crystal & space group & case & functional & remark & result \\
\hline
Al16FeMn15 & Fm-3m, cubic & - & r2SCAN & - & density of states within about 0.4 eV of the Fermi level 0.547 states/eV per atom; spin polarisation near the Fermi level -39.55 %; largest spin moment on one atom 3.399 μB \\
Nb5Cr & Cmmm & Zr substituting for Nb (site 2 of 3), 5% Zr & r2SCAN+rVV10 & - & density of states within about 0.4 eV of the Fermi level 1.208 states/eV per atom \\
NiCo2Ta & P4/mmm, tetragonal & - & PBEsol & - & density of states within about 0.4 eV of the Fermi level 0.712 states/eV per atom; spin polarisation near the Fermi level -32.84 %; largest spin moment on one atom 0.394 μB \\
In5AgLa & P4/mmm, tetragonal & strontium replacing lanthanum (Sr_La), 1-in-4 replacement & r2SCAN & - & density of states within about 0.4 eV of the Fermi level 0.438 states/eV per atom \\
MgRh2 & Fd-3m & - & SG4 & - & density of states within about 0.4 eV of the Fermi level 1.105 states/eV per atom \\
alpha-AuTi & - & - & GAM & - & density of states within about 0.4 eV of the Fermi level 0.592 states/eV per atom \\
Co3Ir2 & P-6m2, hexagonal & - & r2SCAN & - & density of states within about 0.4 eV of the Fermi level 0.898 states/eV per atom; spin polarisation near the Fermi level -26.94 %; largest spin moment on one atom 2.057 μB \\
AgMgCa4 & P4/mmm, tetragonal & indium replacing magnesium (In_Mg), doped with 11.1% indium & r2SCAN & - & density of states within about 0.4 eV of the Fermi level 0.825 states/eV per atom \\
RuCaBa2O6 & I4/m, tetragonal & - & MN15-L & not the ground state & density of states within about 0.4 eV of the Fermi level 0.320 states/eV per atom; spin polarisation near the Fermi level 99.46 %; largest spin moment on one atom 1.560 μB \\
Ti3Hf2CN4 & I4mm, tetragonal & oxygen replacing nitrogen (O_N) (site 2 of 4), 1-in-20 replacement & OFR2 & - & density of states within about 0.4 eV of the Fermi level 0.375 states/eV per atom \\
CaMg8Al4 & C2/m & neutral Ca-on-Mg antisite (14-fold site), 26-atom cell & HSE06 & - & density of states within about 0.4 eV of the Fermi level 0.353 states/eV per atom \\
D022 NbPd3 & I4/mmm & Pb substituting for Nb, 1 in 9 & r2SCAN-L & - & density of states within about 0.4 eV of the Fermi level 0.511 states/eV per atom \\
Ag2MgBa3 & P4/mmm, tetragonal & - & r2SCAN+SOC & - & density of states within about 0.4 eV of the Fermi level 0.867 states/eV per atom \\
ordered Ba0.5Sr1.5Au3 & Amm2, orthorhombic & - & PBEsol & - & density of states within about 0.4 eV of the Fermi level 0.440 states/eV per atom; energy of mixing from Ba2Au3 and Sr2Au3 in the Cmcm structure 15.29 meV/atom \\
HfSi (hafnium monosilicide) & Fm-3m, cubic & - & PBEsol & - & density of states within about 0.4 eV of the Fermi level 0.287 states/eV per atom; shear modulus (Hill average) 43.53 GPa; Young's modulus (Hill average) 117.3 GPa; elastic constant C11 305.0 GPa; elastic constant C12 39.50 GPa; elastic constant C44 15.84 GPa \\
Ti4CO & I4_1md, tetragonal & - & SOGGA & - & density of states within about 0.4 eV of the Fermi level 0.526 states/eV per atom \\